Computed values

Compound	Symmetry	System	Theory	Remark	Result	experiment
Si	Ia-3	(110) surface, 4.7 Å film, hydrogen-capped	DFT-r2SCAN	-	computed band gap 2.32 eV	bulk Si (BC8, Ia-3): band gap = 0.03 eV (direct)
Al2AsSb	Pm	Cd substituting for Al (site 5 of 6), 8.33% Cd	WC	doubtful	net spin moment of the cell 0.377 μB; largest spin moment on one atom 0.041 μB	-
Sn2InPd3	Cmcm	-	r2SCAN+SOC	doubtful: it includes the strain energy of another functional's geometry	energy of formation -0.49 eV/atom	-
MgLa2MoO6	R-3	neutral Mg-on-La antisite, 30-atom cell	DFT-r2SCAN	-	mean outward shift of the defect site's first shell of neighbours -0.276 Å; largest shift of a host atom 0.396 Å	-
Ag2PdF5	C2/c	(110) surface plane, slab thickness = 9.6 Å	DFT-PBEsol	-	ionization energy 5.58 eV	-
In3YMg2	Cmmm	(100) surface plane, slab thickness = 6.8 Å	PET-OMAD-S (machine-learned potential)	-	surface energy 0.80 J/m2	-
Al2In5As4Sb3	Cm	substitutional zinc impurity at the aluminum site (next to 3 As and 1 Sb), 1 out of 6	DFT-r2SCAN	-	lattice constant a 7.542 Å; lattice constant b 4.355 Å; lattice constant c 25.27 Å; mean distance from the doped site to its 4 nearest neighbours 2.620 Å; change in volume per atom -0.476 %	-
Ru2Sr3LiO9	P-3	-	optB88-vdW	-	density of states within about 0.4 eV of the Fermi level 0.584 states/eV per atom	-
TlKRb2Br4	P2/m	neutral bromine vacancy (next to 2 K, 3 Rb and 1 Tl), 32 atoms/cell	DFT (LDA)	-	net spin moment of the cell 1 μB; largest spin moment on one atom 0.425 μB	-
SnCdO2	P21/m	(001) surface plane, slab thickness = 15.3 Å	DFT-r2SCAN	-	ionization energy 5.32 eV	-
full-Heusler AlCo2Mn	-	-	DFT-r2SCAN	-	spin polarisation near the Fermi level 24.56 %; largest spin moment on one atom 2.919 μB	-
CdPb4STe4	R-3m	(11-20) surface plane, slab thickness = 4.4 Å	DFT-HSE06	-	computed band gap 1.88 eV	-
TiZr3Hf2N6	C2/m	substitutional tantalum impurity at the hafnium site, 1 out of 6	DFT-PBEsol	doubtful	substitution energy 1.43 eV	-
FePt9Ga2	P4/mmm	neutral Ga-on-Pt antisite (site 3 of 4), 48-atom cell	DFT-PBEsol	not the ground state	density of states within about 0.4 eV of the Fermi level 0.654 states/eV per atom; spin polarisation near the Fermi level -4.46 %; net spin moment of the cell 18.6 μB; largest spin moment on one atom 3.372 μB	-
In6Pt4Ba	P-6m2	neutral indium vacancy (12-fold site), 33 atoms/cell	HSE03	-	density of states within about 0.4 eV of the Fermi level 0.353 states/eV per atom	-
Re6V2Ta3Si	Cmmm	-	N12	-	energy of formation -0.31 eV/atom	-
AlGa2Pd4Ca	R-3m	(10-10) surface plane, slab thickness = 5.0 Å	DFT-r2SCAN	-	mean distance to the nearest neighbour 2.560 Å; distance between the film's outermost nuclei 4.506 Å; shortest distance between two atoms 2.461 Å	-
ZnCdMgSe3	Imm2	(010) surface plane, slab thickness = 6.2 Å	r2SCAN+D3(BJ)	-	electron affinity 3.57 eV	-
Ir4La2GeAs3	P-4m2	neutral lanthanum vacancy, 30-atom host supercell, chemical potentials taken from the elemental phases	DFT-r2SCAN	-	defect formation energy 4.77 eV	-
In6NiRh5	P2/m	-	PET-OMat-S (machine-learned potential)	without LO-TO splitting	top optical phonon 192 cm-1	-
Fe3Ta2Ti	P4/mmm	neutral iron vacancy (14-fold site), 24 atoms/cell	r2SCAN+rVV10	doubtful	density of states within about 0.4 eV of the Fermi level 0.679 states/eV per atom; spin polarisation near the Fermi level 37.35 %; net spin moment of the cell 6.715 μB; largest spin moment on one atom 1.532 μB	-
Ruddlesden–Popper Sr3Ti2O7	I4/mmm	Mn substituting for Ti, 1 in 8	DFT-PBEsol	-	substitution energy 4.16 eV	-
Al3Ga5N6As2	P3m1	-	DFT (LDA)	-	density of states within about 0.4 eV of the Fermi level 0.116 states/eV per atom	-
TaSnTiS6	Cm	neutral sulfur vacancy (next to 2 Sn and 1 Ti), 27 atoms/cell	HSE06+D3(BJ)	-	density of states within about 0.4 eV of the Fermi level 0.198 states/eV per atom	-
TiFePt2	-	(100) film, about 8 Å thick ({110} on the underlying tetragonal axes)	DFT-PBEsol	doubtful	lattice constant a 3.836 Å; lattice constant b 7.621 Å; mean distance to the nearest neighbour 2.628 Å; height between the outermost atoms 5.803 Å	-
B5As3Sb2	C2	(100) surface plane, slab thickness = 7.8 Å	TM	doubtful: it includes the strain energy of another functional's geometry	surface energy 1.60 J/m2	-
InNi2U2	P4/mbm	(100) surface plane, slab thickness = 3.7 Å	DFT (LDA)	-	work function 3.80 eV	-
NiCrGe	Cmcm	neutral antisite germanium on the chromium sublattice, 24 atoms/cell	DFT-PBEsol	-	density of states within about 0.4 eV of the Fermi level 0.637 states/eV per atom; spin polarisation near the Fermi level -5.02 %; net spin moment of the cell 1.631 μB; largest spin moment on one atom 2.236 μB	-
CdMgSeTe	Cc	-	DFT-PBEsol	-	transverse speed of sound in a polycrystal 1.710 km/s; elastic Debye temperature 183.9 K	-
Ag6SrAs2	P4/mmm	-	DFT-r2SCAN	-	density of states within about 0.4 eV of the Fermi level 0.299 states/eV per atom	-
KLaHfZrO6	Cm	-	DFT (LDA)	doubtful: it includes the strain energy of another functional's geometry	energy of formation -3.39 eV/atom	-
hcp Fe	P63/mmc	Zr substituting for Fe, 1 in 36	DFT-PBEsol	doubtful	substitution energy 1.51 eV	-